r²SCAN run on LaFe5Al7 (Imm2) finished: per-atom electron population of the occupied Al(3p) states = 2.3, centroid of the occupied Al 3p PDOS (EF = 0) = -3.60 eV
r²SCAN run on NiRu2Al3 (P4/mmm) finished: per-atom electron population of the occupied Ni(3d) states = 8.9, centroid of the occupied Ni 3d PDOS (EF = 0) = -2.08 eV, per-atom electron population of the occupied Ru(4d) states = 7.7, centroid of the occupied Ru 4d PDOS (EF = 0) = -2.16 eV, per-atom electron population of the occupied Al(3p) states = 2.1, centroid of the occupied Al 3p PDOS (EF = 0) = -3.93 eV
r2SCAN+rVV10 run on C10H16CoN2O4S4 (P21/c) finished: per-atom electron population of the occupied N(2p) states = 2.8, VBM-referenced center of mass of the occupied N 2p partial DOS = -7.75 eV, per-atom electron population of the occupied H(1s) states = 0.6, VBM-referenced center of mass of the occupied H 1s partial DOS = -6.23 eV, per-atom electron population of the occupied Co(3d) states = 7.3, VBM-referenced center of mass of the occupied Co 3d partial DOS = -1.88 eV
r2SCAN+U run on KCuFe(PO4)2 (P21/c) finished: per-atom electron population of the occupied P(3p) states = 1.0, VBM-referenced center of mass of the occupied P 3p partial DOS = -5.11 eV, per-atom electron population of the occupied O(2p) states = 5.1, VBM-referenced center of mass of the occupied O 2p partial DOS = -2.96 eV